Task: estimate the PET-MAD, by classical dynamics result for LiSbO3 (Pnna) (element: Li, temperature: 800, vacancies: 2).
Answer: log10 of Li's ionic conductivity (or its upper limit) at 800 K with 2% of its sites empty, in dynamics under a universal potential -1.59 S/cm and activation energy of Li's diffusion with 2% of its sites empty, in dynamics under a universal potential 0.31 eV